DFT results

Bi3Sc4Te [Cmmm, no. 65] was studied in r2SCAN+rVV10, where its elongation ratio of the Wulff shape equals 1.06, its flatness of the crystal's equilibrium form equals 1, its mean surface energy of the equilibrium morphology equals 0.62 J m⁻², its 5 nm particle formation energy equals -0.832 eV per atom and its sphericity Ψ of the equilibrium particle shape equals 0.81.
Within DFT-r2SCAN, SnPt4Pd4 [I4/mmm, no. 139] is found to have an elongation ratio of the Wulff shape of 1.02, a flatness of the crystal's equilibrium form of 1, a percentage of total facet area from the dominant form in the equilibrium morphology of 57 %, a mean surface energy of the equilibrium morphology of 1.59 J m⁻², a 5 nm particle formation energy of -0.046 eV per atom and a sphericity Ψ of the equilibrium particle shape of 0.94.
Within r2SCAN+rVV10, InTa8Te [P4/nmm, no. 129] is found to have an elongation ratio of the Wulff shape of 1, a flatness of the crystal's equilibrium form of 7.13, a percentage of total facet area from the dominant form in the equilibrium morphology of 79 %, a mean surface energy of the equilibrium morphology of 0.69 J m⁻², a 5 nm particle formation energy of 0.117 eV per atom and a sphericity Ψ of the equilibrium particle shape of 0.52.
Hf3MgN4 [I4/mmm, no. 139] was studied in DFT-r2SCAN, where its elongation ratio of the Wulff shape equals 1, its flatness of the crystal's equilibrium form equals 1.05, its mean surface energy of the equilibrium morphology equals 1.64 J m⁻², its 5 nm particle formation energy equals -1.641 eV per atom and its sphericity Ψ of the equilibrium particle shape equals 0.82.
MgPtO2(OH)2 [C2/c] was studied in DFT-r2SCAN, where its elongation ratio of the Wulff shape equals 1.28, its flatness of the crystal's equilibrium form equals 2.79, its percentage of total facet area from the dominant form in the equilibrium morphology equals 54 %, its mean surface energy of the equilibrium morphology equals 0.77 J m⁻², its 5 nm particle formation energy equals -1.373 eV per atom and its sphericity Ψ of the equilibrium particle shape equals 0.74.
Mo2CaO4 [Fd-3m, no. 227] was studied in r2SCAN+U (remark: with most of the surface rearranged), where its elongation ratio of the Wulff shape equals 1, its flatness of the crystal's equilibrium form equals 1, its mean surface energy of the equilibrium morphology equals 1.41 J m⁻², its 5 nm particle formation energy equals -2.199 eV per atom and its sphericity Ψ of the equilibrium particle shape equals 0.94.
Within DFT-r2SCAN, Pt5Y3Se [Pmmn, no. 59] is found to have an elongation ratio of the Wulff shape of 1.03, a flatness of the crystal's equilibrium form of 2.71, a percentage of total facet area from the dominant form in the equilibrium morphology of 57 %, a mean surface energy of the equilibrium morphology of 0.77 J m⁻², a 5 nm particle formation energy of -1.077 eV per atom and a sphericity Ψ of the equilibrium particle shape of 0.76.
W20Ta14CsSb4 [P4/mmm, no. 123] was studied in DFT-r2SCAN, where its elongation ratio of the Wulff shape equals 1, its flatness of the crystal's equilibrium form equals 8.87, its percentage of total facet area from the dominant form in the equilibrium morphology equals 82 %, its mean surface energy of the equilibrium morphology equals 0.61 J m⁻² and its sphericity Ψ of the equilibrium particle shape equals 0.46.